- Ca-doped Sr3Ti2O7 (Ruddlesden-Popper phase, 4 Sr replaced per 2 formula units), lowest arrangement found, stress-free, space group Cmc21: r2SCAN+rVV10 (remark: not checked against measurements) effective CN of Sr atoms 10.8, greatest distance of any Sr atom from its ideal site 0.02 Å, average bond length d_av of Ti 1.947 Å, minimum bond length around Ti 1.914 Å, effective CN of Ti atoms 5.9, greatest distance of any Ti atom from its ideal site 0.15 Å
- the gas-phase dissociative electron attachment e⁻ + SnCl(OH)2 → Sn(OH)2 + Cl⁻: ωB97M-V//ωB97X-D3(BJ) (remark: not checked against measurements) thermochemical threshold E_th(0 K) -1.77 eV
- AlH2I* dissociation to AlH2* + I* at the (111) surface of copper: RPBE//rev-vdW-DF2 barrier height from the adsorbed reactant to the transition state 0.09 eV, apparent activation energy relative to the gas-phase reactant -0.94 eV
- In-Ga-Zn oxide (amorphous, 1:2:1 metal atomic ratio), O atom (bonded to 1 In, 1 Ga and 1 Zn at 1.80 to 2.06 Å), undefected host, quenched structure no. 3: DFT (r2SCAN) (remark: such values missed their lab check; a learned potential made the glass) electric quadrupole coupling constant C_Q of the O-17 nucleus 5.23 MHz, asymmetry η_Q of the quadrupole coupling tensor 0.14
- calcium and silicon co-doped AlN, rocksalt phase, at 12.5% and 12.5% of the cation sites, respectively, 0 GPa, Al36Ca6Si6N48 quasirandom supercell, single configuration: DFT (PBEsol) (remark: the same calculation in r2SCAN+rVV10 missed its lab check) energy difference from the wurtzite phase, E − E_wurtzite 303.8 meV per formula unit
- SrTiO3 (perovskite, 4 f.u. cell, 1 Hf in place of Ti), (001) layer lattice-matched to SrVO3 by in-plane strain, P4 symmetry: HSE06 on r2SCAN+rVV10 geometries (remark: not checked against measurements; for one orientation of the dopants) calculated energy gap 3.79 eV
- reaction TiCp(NH)* → Ti(Cp)* + NH* on N/Ti-terminated TiN(100): r2SCAN+rVV10//rev-vdW-DF2 (remark: this method puts whole depositions too far uphill) reaction energy at infinite separation of the adsorbed species 2.23 eV
- amorphous Si3N4 with surface densities of 4.3 NH2 and 4.3 NH per nm², reaction N-H* + PCl3 → N-PCl2* + HCl, 1.16 nm² supercell: ωB97M-V//r2SCAN+rVV10 (remark: not checked against measurements; its edge-sharing tetrahedra may be unusually reactive; one patch of a glass that a learned potential made; the slab has a lower form) overall reaction energy, separated reactants to separated products -0.80 eV
- (320) cubic Mo surface in Im-3m, no. 229, miscut from (110), without reconstruction: RPBE on rescaled PBEsol geometries (remark: not checked against measurements) γ_surf 2.86 J/m^2; vs experimental value: Mo (Im-3m): mean surface energy = 1.96 J/m² (solid at melting point)
- hydrogen-passivated silicon (110) surface outside the reaction site, reaction GeH4(g) → GeH3* + H* (dissociative adsorption) at two top atoms that surface each other across a trough (bare Si and bare Si), 1.25 nm² surface cell: HSE06-D3(BJ)//r2SCAN+rVV10 (remark: not checked against measurements) E_ads of the unreacted molecule (negative = bound) -0.25 eV, reaction energy ΔE, separated reactants → product -2.65 eV
- reactant complex of the gas-phase abstraction Rh(acac)(cod) + OH → Rh(CH3C(O)CHC(CH2)O)(cod) + H2O, doublet; acac: acetylacetonate, cod: 1,5-cyclooctadiene: ωB97X-D3(BJ) entropy difference ΔS vs. free reactants (298 K, 1 bar) -135.8 J/(mol K), length of the additional Rh-O bond between the two reactants 1.95 Å, Mayer bond order of the additional Rh–O bond between the two reactants 0.86, Hirshfeld partial charge summed over the first reactant's atoms 0.32 e, excess of spin-up over spin-down electrons on the first reactant's atoms 0.94
- a shorted capacitor of polar (Pca21) ZrO2 (111) between V-ended VN(111) electrodes, 6 cation planes thick, rock-salt VN strained to fit the film, abrupt single-domain model, polarization counted from cubic fluorite: r2SCAN+rVV10 (remark: not checked against measurements; the electrode is strained by up to 6.5%; an electrode reconstructed; the film became distorted at an interface) P_⊥(mid-film)/P_⊥(bulk) 112 %
- bixbyite In2O3, substitutional Ti on the In site, In site (6 × O, 2.13–2.23 Å), q = +1: DFT (r2SCAN) (remark: such values missed their lab check) O 1s binding-energy shift from the defect-free crystal in the initial-state approximation (average of 2 atoms 1.9 Å from the defect center) 0.54 eV, O 1s binding-energy shift from the defect-free crystal in the initial-state approximation (average of 2 atoms 2.0 Å from the defect center) 0.55 eV, O 1s binding-energy shift from the defect-free crystal in the initial-state approximation (average of 2 atoms 2.2 Å from the defect center) 0.33 eV, O 1s binding energy shift relative to defect-free bulk in the initial-state approximation (single atom 4.3 Å from the defect centre) 0.40 eV
- InGaZnO4 in P2/m, Hf on In's site next to a vacancy of In, Ga and Zn ordered in rows, charge -1, spin 1/2, on the In site with 6 O at a mean 2.19 Å and the In site with 6 O at a mean 2.19 Å, about C1 symmetry, nucleus: In with 6 O at 2.13 to 2.21 Å, 5.06 Å from the atom with the most spin: r2SCAN on HSE06 geometries (remark: the isotropic part lacks core polarization) indium-115 isotropic HFC constant -7.59 MHz, ¹¹⁵In dipolar hyperfine coupling T (A∥ = A_iso + 2T) 0.28 MHz
- the reactant complex of the gas-phase reaction HF + Si(NH2)4 → NH3 + SiF(NH2)3, singlet; second reactant: a molecular model of an amino group; surface modeled: silicon nitride: ωB97X-D3(BJ) r_Si–F (bond formed during the reaction) 3.29 Å, Mayer bond order of the Si–F bond formed in the reaction 0.06
- the gas-phase dissociative ionization e⁻ + Ti(NMe2)(OH) → Ti(NMe2)⁺ + OH + 2 e⁻: PBE0-D3(BJ)//ωB97X-D3(BJ) (remark: not checked against measurements) thermochemical threshold E_th(0 K) 10.99 eV
- tetragonal PdBaGe3 in I4mm, no. 107, r²SCAN geometry: PBEsol + Boltzmann transport with a constant mean free path (remark: not checked against measurements) Δρ_⊥/ρ_0 (orbital, averaged over three axes, Bλ = 100 T·nm) 1.6 %, Δρ_⊥/ρ_0 (orbital, averaged over three axes, Bλ = 1000 T·nm) 45 %, orbital contribution to the longitudinal magnetoresistance at Bλ = 100 T nm, averaged over x, y and z 0.74 %, orbital contribution to the longitudinal magnetoresistance at Bλ = 1000 T nm, averaged over x, y and z 16 %
- α-quartz SiO2(0001) with 9.7 F per nm², etch step (*O)2SiF2 + CHF3(g) → (*O)SiF3 + *OCHF2 (CHF3 breaking the Si-O back bond), 1.44 nm² cell: HSE06-D3(BJ)//r2SCAN+rVV10 with a ωB97M-V cluster correction (remark: not checked against measurements) adsorption energy ΔE_ads of the unreacted species (more negative = more strongly bound) -0.16 eV, ΔE (separated reactants → product) 1.31 eV
- hexagonal Ni12Lu2As7 in P-6, no. 174, r²SCAN geometry: HSE06 + Boltzmann transport with a constant mean free path (remark: the same calculation in r2SCAN missed its lab check; so anisotropic that a polycrystal's value can lie far from the mean) 295 K Hall concentration (unsigned, from the mean Hall coefficient) 0.867 ×10²² cm⁻³, μ_H/λ at 295 K (mean free path λ in nm) 2.85 cm²/(V s)
- single Mo adatom on 1 ML pseudomorphic Al/Ru(0001): transition-state theory on RPBE with r2SCAN+rVV10's prefactor (remark: not checked against measurements; functionals disagree on its spin; the added element's arrangement is assumed) hopping rate per path in the easiest direction at 25 °C 2.5e+09 s⁻¹, hopping rate per path in the easiest direction at 100 °C 1e+10 s⁻¹, hopping rate per path in the easiest direction at 250 °C 5.2e+10 s⁻¹, hopping rate per path in the easiest direction at 400 °C 1.3e+11 s⁻¹
- Σ51 (117)[1-10] symmetric tilt grain boundary in bcc W: RPBE (remark: not checked against measurements) separation work 4.94 J/m^2
- Si-C bond-breaking step in the aqueous etch of Si(OSiH3)3-CH3 (cluster model of an organosilicate low-k dielectric) by water aided by ethylenediamine, 3 additional explicit water molecules, 1 M etchant, associative mechanism: ωB97M-V/C-PCM//B3LYP-D4 (remark: this method missed its lab check; the change with temperature is unreliable) log10 of the pseudo-first-order Eyring rate constant per bond in s⁻¹ at 80 °C and 1 mol/L etchant -12.1
- gas-phase reaction HfCpCl3 + SiF(OSiH3)3 → HfCpCl2F + SiCl(OSiH3)3, second reactant: a molecular model of a fluoride; surface modeled: silica: ωB97X-D3(BJ) distance between the Hf and Cl atoms of the reacting bond in the first reactant 2.35 Å, MBO(Hf–Cl) for the reacting bond in the first reactant 1.10, Hirshfeld partial charge on the Hf atom of the first reactant 0.56 e, d(Si–F) of the reacting bond in the second reactant 1.58 Å, MBO of the reacting Si–F bond in reactant 2 1.22, q(Si) (Hirshfeld, reacting atom of reactant 2) 0.63 e
- cubic YAl2 in Fd-3m, no. 227, Cl in an interstitial position: r2SCAN + defect scattering theory (remark: not checked against measurements) Δρ_0/c in the dilute limit 41.3 μΩ cm per at.%